First-principles data

B2 cesium iodide, (110) surface, film thickness 12.7 Å / PBE0@PBE / calculated smallest direct gap 5.158 eV [lab value: bulk CsI (Pm-3m): band gap = 6.4 eV (host lattice of activated phosphor)]
hexagonal Mn<sub>3</sub>Ir [P6<sub>3</sub>/mmc, no. 194], (0001) surface, film thickness 6.0 Å / vdW-DF-cx (remark: doubtful: it includes the strain energy of another functional's geometry) / surface energy 3.39 J/m2
orthorhombic SnSiO<sub>4</sub> [Pmn2<sub>1</sub>, no. 31], (100) surface, film thickness 9.0 Å / DFT (PBE) / calculated band gap 0.34 eV
tetragonal GdCuAs<sub>2</sub> [P4/nmm, no. 129], (100) surface, film thickness 3.9 Å / DFT (PBE) / work function 4.30 eV
RuB2 [Pmmn], Ag substituting for Ru, 1 in 16 / r2SCAN meta-GGA / density of states within about 0.4 eV of the Fermi level 0.257 states/eV per atom
silicon-III, neutral O interstitial, calculated in a cell of 32 atoms / r2SCAN meta-GGA / largest shift of a host atom 0.390 Å
α-PbO [P4/nmm], sheet, 1 layer / HSE06@PBE / calculated band gap 3.63 eV [lab value: bulk PbO (litharge (α, tetragonal), P4/nmm): band gap = 1.9 eV]
monoclinic MgCdZn<sub>4</sub>O<sub>6</sub> [P2/m, no. 10], neutral Cd-on-Zn antisite (site 2 of 2), calculated in a cell of 24 atoms / PBE0@PBE / calculated widest gap near the Fermi level 2.850 eV / calculated gap between filled and empty levels 2.850 eV
tetragonal WMoCuAl<sub>5</sub> [P4/mmm, no. 123], neutral W vacancy defect, relative to the pure elements, supercell of 32 atoms / DFT-LDA (remark: doubtful: it includes the strain energy of another functional's geometry) / formation energy 1.41 eV
hexagonal TaNb<sub>3</sub>N<sub>4</sub> [P-6m2, no. 187], F atom occupying a N lattice site (next to 3 Nb and 3 Ta), substituted fraction x = 1/16 / SevenNet-0 (machine-learned potential) / substitution energy -0.68 eV
rhombohedral NaInSe<sub>2</sub> [R-3m, no. 166], (11-20) surface, film thickness 7.9 Å / HSE06 hybrid DFT / electron affinity 3.28 eV
tetragonal TaSbO<sub>4</sub>F<sub>2</sub> [I-42m, no. 121] / DFT-LDA (remark: doubtful) / hole mass (harmonic mean over directions) 4.059 m_e
tetradymite-type Sb<sub>2</sub>SeTe<sub>2</sub> [R-3m, no. 166], 2D sheet, 1 ML / HSE06 hybrid DFT / electron affinity 4.14 eV
VWO5 [Pm] / HSE03 / magnetic moment 0.13 μB/atom
trigonal AuCu<sub>2</sub>I<sub>3</sub> [P3m1, no. 156], neutral I vacancy defect (site 3 of 6), calculated in a cell of 36 atoms / DFT (PBEsol) / mean outward shift of the defect site's first shell of neighbours 0.718 Å / largest shift of a host atom 1.003 Å
bismuth oxytelluride (Bi<sub>2</sub>O<sub>2</sub>Te), (101) slab, roughly 8 angstroms thick, using the ordered phase's crystallographic axes, outermost bismuth atoms replaced by arsenic / r2SCAN+D3(BJ) / calculated band gap 0.95 eV
trigonal InGaAlSb<sub>3</sub> [P3m1, no. 156], (11-20) surface, film thickness 6.7 Å / DFT (PBE) / ionization potential 4.72 eV
L11 PtCu [R-3m, no. 166] / SevenNet-0 (machine-learned potential) / formation energy -0.17 eV/atom
trigonal SnSi<sub>2</sub>CGe<sub>2</sub> [P3m1, no. 156] / DFT-LDA / lowest optical phonon at the zone centre (negative if imaginary) 63.97 cm⁻¹
trigonal CaV<sub>2</sub>As<sub>2</sub> [P-3m1, no. 164], (11-20) surface, film thickness 3.9 Å / PET-OMat-S (machine-learned potential) / surface energy 1.08 J/m2
monoclinic SrCu<sub>2</sub>N<sub>2</sub> [P2/m, no. 10], (110) surface, film thickness 12.5 Å / DFT (PBE) / work function 2.93 eV
trigonal SnSi<sub>4</sub>C<sub>3</sub>Ge<sub>2</sub> [P3m1, no. 156], neutral Si-on-Ge antisite (3-fold site), relative to the pure elements, supercell of 30 atoms / PET-OMAD-S (machine-learned potential) / formation energy -0.20 eV
PbCdTe2 [R3m], sheet, 1 layer / HSE06@PBE (remark: doubtful: the k-mesh, or the interpolation on it, may be too coarse) / electron affinity 4.27 eV
rock-salt silver chloride [Fm-3m, no. 225], neutral Cl vacancy defect, in the silver-rich limit, using a cell of 32 atoms / RPBE / formation energy 0.81 eV
monoclinic Mg<sub>3</sub>Cd<sub>3</sub>Zn<sub>6</sub>Se<sub>8</sub>S<sub>4</sub> [Cm, no. 8] / DFT (PBEsol) / volume 23.6 Å³/atom
trigonal TaMoN<sub>2</sub> [P-3m1, no. 164], (10-10) surface, film thickness 9.9 Å / DFT (PBEsol) / mean distance to the nearest neighbour 2.129 Å / distance between the film's outermost nuclei 8.717 Å / shortest distance between two atoms 2.089 Å
Nb2AlC MAX phase [P63/mmc], (10-10) surface, 13.5 Å film / r2SCAN meta-GGA / density of states within about 0.2 eV of the Fermi level 0.514 states/eV per atom
zinc-blende GaP [F-43m] / DFT (PBEsol) / lattice constant a 5.436 Å / density 4.164 g/cm³ / mean distance to the nearest neighbour 2.354 Å / mean distance from P to its 4 nearest neighbours 2.354 Å [lab value: a = 5.451 Å (cubic, 300 K), density = 4.13 g/cm³ (theoretical density)]
NbAs2 [C2/m], (110) surface, 9.3 Å film / DFT-LDA / work function 5.13 eV
trigonal Pb<sub>3</sub>C<sub>2</sub>Ge [P3m1, no. 156], neutral Pb vacancy defect (next to 1 C), calculated in a cell of 24 atoms / DFT (PBE) / largest shift of a host atom 0.770 Å
hexagonal MoSiC<sub>2</sub> [P6<sub>3</sub>mc, no. 186], Ta atom occupying a Mo lattice site, x_Ta = 25% / DFT (PBEsol) (remark: doubtful: the average over energy may be far from the value at the Fermi level itself, and can even change the other way) / density of states within about 0.4 eV of the Fermi level 0.441 states/eV per atom
Cs2TiPCl [P-6m2, #187], (11-20) slab, 8.5 Å thick layer / WC / magnetic moment 0.19 μB/atom